We ran HSE06 ΔSCF on r²SCAN geometries on the complex formed by H in an interstitial position and Zr at the Ga position (H<sub>i</sub>–Zr<sub>Ga</sub>) in β-gallium(III) oxide (#12) (charge 0, on the Ga site with 6 O at 1.94 to 2.07 Å, atom: Zr with 1 H at 2.03 Å and 6 O at 2.05 to 2.29 Å, part of the defect) (remark: such values missed their lab check, which had only other elements) and found that its ΔE<sub>B</sub>(Zr 3d) relative to Zr_Ga (q = +1) is -0.88 eV.
When C on Al's site next to Zr on Al's site in alpha-Al2O3 (R-3c) (charge +2, atom: Zr with 6 O at 2.03 to 2.07 Å, part of the defect) is calculated with PBEsol ΔSCF on r²SCAN geometries (remark: such values missed their lab check, which had only other elements), the ΔE<sub>B</sub>(Zr 3d) relative to Zr_Al (q = +1) is -0.40 eV.
We ran PBEsol ΔSCF on HSE06 geometries on a Zr atom (bonded to 6 O at 2.02 to 2.33 Å; 2.3 Å from the defect's centre; 1.5 Å into the orthorhombic Hf0.5Zr0.5O2 from the interface) at an O vacancy (charge 0; 0.4 Å into the orthorhombic Hf0.5Zr0.5O2 from the interface) in a stack of layer of (100)-oriented o-Hf<sub>0.5</sub>Zr<sub>0.5</sub>O<sub>2</sub> with an amorphous SiO<sub>2</sub> underlayer (remark: atoms' shifts narrowly missed their lab check; one small model of the interface; the alloy is an ordered stand-in) and found that its Zr 3d chemical shift relative to the same atom in the absence of the defect is -0.18 eV, its Zr 3d core-level shift in the initial-state approximation, with respect to the same atom in the absence of the defect is 0.03 eV and its screening part of the defect-induced Zr 3d core-level shift (same atom, with vs. without the defect) is -0.21 eV.
When the complex formed by Zr at the Y position and Si at the Y position (ZrY–SiY) in cubic yttria (#206) (charge 0, on the Y site with 6 O at 2.25 to 2.33 Å, atom: Zr with 6 O at 2.04 to 2.25 Å, part of the defect) is calculated with HSE06 ΔSCF on r²SCAN geometries (remark: such values missed their lab check, which had only other elements), the ΔE<sub>B</sub>(Zr 3d) relative to Zr_Y (q = +1) is -0.62 eV.